First-principles data

DFT-HSE06 predicts that a Si-on-Hf substitution complexed with a W-on-Hf substitution in monoclinic hafnia (charge -1, spin 1/2, about C1 symmetry, nucleus: O with 2 Hf at 2.03 to 2.09 Å and 1 W at 2.09 Å, 2.09 Å from the atom with the most spin) (remark: may be spin-contaminated) has an isotropic hyperfine interaction with the oxygen-17 nucleus of 4.55 MHz, an anisotropic ¹⁷O hyperfine coupling constant b (A∥ = a + 2b) of -5.28 MHz, a nuclear quadrupole coupling constant of ¹⁷O of -2.40 MHz, an asymmetry parameter η of 0.40, a spin-up minus spin-down electron count in the atom's Voronoi cell of 0.078 electrons and a spin-up minus spin-down s occupation in the atom's PAW sphere of -0.001 electrons.

PBEsol on HSE06 geometries predicts that a Tc-on-Mg substitution in magnesia (space group Fm-3m) (charge 0, spin 1/2, about D4h symmetry, nucleus: O with 5 Mg at 2.07 to 2.12 Å and 1 Tc at 2.15 Å, 2.15 Å from the atom with the most spin, mean of 4 alike) has an isotropic hyperfine interaction with the oxygen-17 nucleus of 0.41 MHz, an anisotropic ¹⁷O hyperfine coupling constant b (A∥ = a + 2b) of -6.62 MHz, a nuclear quadrupole coupling constant of ¹⁷O of -2.36 MHz and a spin-up minus spin-down electron count in the atom's Voronoi cell of 0.046 electrons.

r2SCAN on HSE06 geometries predicts that a N-on-O substitution complexed with a N-on-O substitution in monoclinic zirconium dioxide (space group P2_1/c) (charge -1, spin 1/2, on the O site with 4 Zr at a mean 2.21 Å and the O site with 4 Zr at a mean 2.21 Å, about Ci symmetry, nucleus: O with 3 Zr at 2.04 to 2.13 Å, 2.97 Å from the atom with the most spin, mean of 2 alike) (remark: this charge is never the stable one; in a test radical the isotropic part was over 25% off the all-electron value) has an isotropic hyperfine interaction with the oxygen-17 nucleus of -3.29 MHz and an anisotropic ¹⁷O hyperfine coupling constant b (A∥ = a + 2b) of -1.46 MHz.

r2SCAN on HSE06 geometries gives a Nb-on-Al substitution in corundum (aluminum oxide) (charge 0, spin 1, about C3 symmetry, nucleus: O with 3 Al at 1.84 to 2.01 Å and 1 Nb at 2.12 Å, 2.12 Å from the atom with the most spin, mean of 3 alike) (remark: in a test radical the isotropic part was over 25% off the all-electron value) an isotropic hyperfine interaction with the oxygen-17 nucleus of -3.68 MHz and an anisotropic ¹⁷O hyperfine coupling constant b (A∥ = a + 2b) of -1.24 MHz.

DFT-HSE06 predicts that a Ge-on-Si substitution complexed with a Cu interstitial in α-quartz silicon dioxide (space group P3_221) (charge +2, spin 1/2, about C1 symmetry, nucleus: O with 2 Si at 1.68 to 1.69 Å and 1 Cu at 1.90 Å, 1.9 Å from the atom with the most spin) has an isotropic hyperfine interaction with the oxygen-17 nucleus of -29.5 MHz, an anisotropic ¹⁷O hyperfine coupling constant b (A∥ = a + 2b) of -10.0 MHz, a nuclear quadrupole coupling constant of ¹⁷O of 5.39 MHz, an asymmetry parameter η of 0.49, a spin-up minus spin-down electron count in the atom's Voronoi cell of 0.051 electrons and a spin-up minus spin-down s occupation in the atom's PAW sphere of 0.004 electrons.

PBEsol on HSE06 geometries gives a Li-on-Ga substitution complexed with a Si-on-Ga substitution in monoclinic gallium(III) oxide (charge +1, spin 1, on the Ga site with 4 O at a mean 1.84 Å and the Ga site with 4 O at a mean 1.84 Å, about C1 symmetry, nucleus: O with 1 Li at 1.97 Å and 2 Ga at 2.00 to 2.03 Å, with the most spin) an isotropic hyperfine interaction with the oxygen-17 nucleus of -12.8 MHz, an anisotropic ¹⁷O hyperfine coupling constant b (A∥ = a + 2b) of -50.2 MHz, a nuclear quadrupole coupling constant of ¹⁷O of -9.63 MHz and a spin-up minus spin-down electron count in the atom's Voronoi cell of 0.718 electrons.

PBEsol on HSE06 geometries gives a Cu-on-Hf substitution in hafnium orthosilicate (space group I4_1/amd) (charge 0, spin 3/2, about Cs symmetry, nucleus: O with 1 Si at 1.62 Å, 1 Cu at 2.18 Å and 1 Hf at 2.21 Å, 2.18 Å from the atom with the most spin, mean of 2 alike) (remark: a lower, rearranged state exists; the ground state is unsure) an isotropic hyperfine interaction with the oxygen-17 nucleus of -17.3 MHz, an anisotropic ¹⁷O hyperfine coupling constant b (A∥ = a + 2b) of -4.14 MHz, a nuclear quadrupole coupling constant of ¹⁷O of 3.56 MHz and a spin-up minus spin-down electron count in the atom's Voronoi cell of 0.099 electrons.

PBEsol on HSE06 geometries predicts that a Pd-on-Zn substitution in wurtzite zinc(II) oxide (charge 0, spin 1, about Cs symmetry, nucleus: O with 3 Zn at 1.93 to 1.97 Å and 1 Pd at 2.13 Å, 2.13 Å from the atom with the most spin, mean of 2 alike) has an isotropic hyperfine interaction with the oxygen-17 nucleus of -8.27 MHz, an anisotropic ¹⁷O hyperfine coupling constant b (A∥ = a + 2b) of -6.88 MHz, a nuclear quadrupole coupling constant of ¹⁷O of -0.90 MHz and a spin-up minus spin-down electron count in the atom's Voronoi cell of 0.121 electrons.

DFT-HSE06 predicts that an As-on-Ge substitution complexed with a N-on-O substitution in rutile germania (space group P4_2/mnm) (charge +1, spin 1/2, about Cs symmetry, nucleus: O with 3 Ge at 1.87 to 1.92 Å, 2.68 Å from the atom with the most spin, mean of 2 alike) has an isotropic hyperfine interaction with the oxygen-17 nucleus of -1.58 MHz, an anisotropic ¹⁷O hyperfine coupling constant b (A∥ = a + 2b) of -2.51 MHz, a nuclear quadrupole coupling constant of ¹⁷O of 7.77 MHz, an asymmetry parameter η of 0.09, a spin-up minus spin-down electron count in the atom's Voronoi cell of 0.011 electrons and an integrated p spin density inside the atomic PAW sphere of 0.010 electrons.

r2SCAN on HSE06 geometries gives an Al-on-In substitution complexed with a N-on-O substitution in bixbyite indium(III) oxide (space group Ia-3) (charge 0, spin 1/2, on the In site with 6 O at a mean 2.18 Å, about C1 symmetry, nucleus: O with 4 In at 2.16 to 2.24 Å, 2.97 Å from the atom with the most spin) (remark: in a test radical the isotropic part was over 25% off the all-electron value) an isotropic hyperfine interaction with the oxygen-17 nucleus of -3.95 MHz and an anisotropic ¹⁷O hyperfine coupling constant b (A∥ = a + 2b) of -4.81 MHz.

DFT-HSE06 gives N on O's site next to Ta on Hf's site in HfZrO4 (space group Pc) (polar orthorhombic phase, Hf and Zr in alternate (001) planes, charge +1, spin 1/2, on the O site with 2 Hf and 1 Zr at a mean 2.11 Å, about C1 symmetry, nucleus: O with 1 Ta at 2.07 Å, 1 Hf at 2.08 Å and 1 Zr at 2.20 Å, 2.64 Å from the atom with the most spin) (remark: this charge is never the stable one) an isotropic hyperfine interaction with the oxygen-17 nucleus of -8.04 MHz, an anisotropic ¹⁷O hyperfine coupling constant b (A∥ = a + 2b) of -6.39 MHz, a nuclear quadrupole coupling constant of ¹⁷O of 1.92 MHz, an asymmetry parameter η of 0.89, a spin-up minus spin-down electron count in the atom's Voronoi cell of 0.035 electrons and a spin-up minus spin-down s occupation in the atom's PAW sphere of 0.001 electrons.

PBEsol on HSE06 geometries predicts that an Ag-on-Ti substitution in tetragonal STO (charge -2, spin 1/2, about Ci symmetry, nucleus: O with 2 Ti at 1.88 to 2.01 Å and 2 Sr at 2.57 to 2.65 Å, 5.9 Å from the atom with the most spin, mean of 2 alike) (remark: some of the distortion may be the host's own) has an isotropic hyperfine interaction with the oxygen-17 nucleus of -3.11 MHz, an anisotropic ¹⁷O hyperfine coupling constant b (A∥ = a + 2b) of -1.02 MHz, a nuclear quadrupole coupling constant of ¹⁷O of -0.44 MHz and a spin-up minus spin-down electron count in the atom's Voronoi cell of 0.006 electrons.

PBEsol on HSE06 geometries predicts that a Co-on-Sn substitution in tetragonal rutile stannic oxide (charge 0, spin 1/2, about D2h symmetry, nucleus: O with 1 Co at 1.93 Å and 2 Sn at 2.08 to 2.09 Å, 1.93 Å from the atom with the most spin, mean of 4 alike) has an isotropic hyperfine interaction with the oxygen-17 nucleus of -1.49 MHz, an anisotropic ¹⁷O hyperfine coupling constant b (A∥ = a + 2b) of 4.58 MHz, a nuclear quadrupole coupling constant of ¹⁷O of 7.52 MHz and a spin-up minus spin-down electron count in the atom's Voronoi cell of 0.020 electrons.

DD-PBE0 on HSE06 geometries predicts that a Ti-on-La substitution in A-type lanthana (charge +2, spin 1/2, about Cs symmetry, nucleus: O with 5 La at 2.67 to 2.81 Å and 4 O at 2.96 to 2.97 Å, with the most spin) has an isotropic hyperfine interaction with the oxygen-17 nucleus of -39.0 MHz, an anisotropic ¹⁷O hyperfine coupling constant b (A∥ = a + 2b) of -125 MHz, a nuclear quadrupole coupling constant of ¹⁷O of -15.8 MHz and a spin-up minus spin-down electron count in the atom's Voronoi cell of 0.881 electrons.